Calculated properties

formula  space group  system  functional  remark  result
KYSiS₄  P2₁  -  the study of doping limits (r2SCAN, against HSE06's band edges)  -  n-type doping limit below the conduction band minimum 0.88 eV; p-type doping limit above the VBM 0.11 eV
Zr₃Fe₈Al  R3m  -  r2SCAN meta-GGA  -  shear modulus G 79 GPa; Young's modulus 200 GPa
Mg₂NCl  R3̄m  -  HSE06 hybrid DFT  -  theoretical Eg (direct) 3.67 eV; density 2.92 g/cm^3; formation energy with respect to competing phases 14 meV per atom
Nd5As2O10Cl  C2/m  -  G0W0@r2SCAN  4f levels left out  theoretical Eg^G₀W₀ 5.36 eV
Cu₂HgSiTe₂Se₂  Fmm2  -  r2SCAN+rVV10  -  total magnetic moment per atom 0.0 μ_B/atom
LaNiO2  P4/mmm  -  r2SCAN meta-GGA  -  equilibrium crystal shape (ECS) elongation 1; flatness of the equilibrium crystal habit 1.291; percentage of total facet area from the dominant form in the equilibrium morphology 36 %; weighted surface energy γ̄ (Wulff shape) 1.19 J/m²; formation energy ΔEf for a 5 nm crystallite -2.329 eV atom⁻¹; sphericity of the equilibrium crystal shape 0.95
Li₂TcF₆  P4₂/mnm  -  r2SCAN+rVV10  -  volume per atom 11 Å³ per atom
BaCu₂Se₂  I4/mmm  (1 1 0)-oriented surface  r2SCAN meta-GGA  -  surface energy σ 0.5 J/m²
WRu3Si2  P4/mmm  -  r2SCAN meta-GGA  -  formation energy per atom -0.5 eV atom⁻¹
ZnSnC₈O₈N₁₂H₂₀Cl₄  P1̄  -  HSE06+D3  -  theoretical Eg (direct) 4.63 eV; theoretical SOC-corrected band gap 4.57 eV; density 2.11 g/cm^3; formation energy with respect to competing phases 47 meV per atom
ordered GeTe₀.₂Se₀.₈  R3m  (101̄4)-oriented surface  r2SCAN+rVV10  -  surface energy σ 0.5 J/m²
1T-GeS₂  P3̄m1  (0001)-oriented surface  r2SCAN+rVV10  -  surface energy σ 0.1 J/m²
K₄ZnAs₂  R3̄m  -  HSE06 hybrid DFT  -  theoretical E_gap 1.4 eV
Pd₄AuB  C2/m  (1 1 0)-oriented surface  r2SCAN meta-GGA  -  surface energy σ 1.5 J/m²
Ag₃P₁₁  Cm  (0 0 1)-oriented surface  r2SCAN meta-GGA  -  surface energy σ 0.5 J/m²
Mn₅Fe₅Si₆  Amm2  -  r2SCAN meta-GGA  -  total magnetic moment per atom 1.5 μ_B/atom